Within rMS-RPBEl, a 2D slab of rhombohedral ScSiSe3 (space group R-3, #148) (4 monolayers) is found to have an ionization potential of 6.13 eV. Within DFT (PBEsol), cubic PbIrNb (space group F-43m, #216) is found to have an electron band mass of 0.23 mₑ. Within DFT (PBEsol), the (101) surface of TiCo5Al4 (space group P4/mmm) (11.2 Å film) is found to have a nearest-neighbor distance averaged over all atoms of 2.408 Å, a slab thickness between the outermost nuclei of 10.39 Å and a smallest interatomic separation of 2.294 Å. Within DFT (PBEsol), orthorhombic cadmium selenate (100) (space group Pmn2_1, #31) (9.9 Å thick film) is found to have an ionization potential of 7.94 eV. Within DFT (PBEsol), NiCu2Al (space group Cm) is found to have a mean density of states in a window of roughly ±0.4 eV centred on E_F of 0.508 states/eV per atom. monoclinic SnPb2CaTe3S (space group Pm, #6) was studied in r2SCAN meta-GGA, where its V/N equals 32.3 Å^3/atom. Ga substituting for Co in NbCoCuIn (space group F-43m) (1 in 8) was studied in DFT (PBEsol) (remark: doubtful), where its substitution energy E_sub equals 1.26 eV. Within DFT-LDA, tetragonal KHI2 (space group I4/mcm, #140) is found to have a frequency of the lowest Γ-point optical mode (negative values denote imaginary frequencies) of 24.72 cm-1. Neutral antisite Ni on the Cu sublattice (Ni_Cu) (next to 8 Cu and 2 Ni) in triclinic Cu11NiLa (space group P-1, #2) (26-atom simulation cell, with respect to the elemental phases) was studied in DFT (PBEsol), where its formation energy equals -0.09 eV. Within r2SCAN meta-GGA, orthorhombic Cu6Pd5Pt (010) (space group Cmmm, #65) (6.3 Å thick film) is found to have a workfunction of 5.04 eV. Sc2S2Se (space group Immm) was studied in MACE-MPA-0 (machine-learned potential), where its frequency of the lowest Γ-point optical mode (negative values denote imaginary frequencies) equals 60.52 cm-1. A substitutional C impurity at the N site (C_N) in hexagonal Sc3GeN2 (space group P6_3/mmc, #194) (1/12 substitution) was studied in SCAN+rVV10, where its mean density of states in a window of roughly ±0.4 eV centred on E_F equals 0.212 states/eV per atom.